Simulation summary

atomistic model 2 of SiO2 on the (001) surface of silicon, Si atom (bonded to 4 Si at 2.33 to 2.36 Å; 2.6 Å from the defect's centre; 6.5 Å into the Si from the interface) at interstitial H (charge -1; 9.1 Å into the Si from the interface) in a stack by HSE06 ΔSCF (remark: atoms' shifts narrowly missed their lab check; one small model of the interface; the frozen core made Si's shifts 12% too large in test molecules) -> Si 2p core-level shift relative to the mean binding energy inside defect-free Si -0.56 eV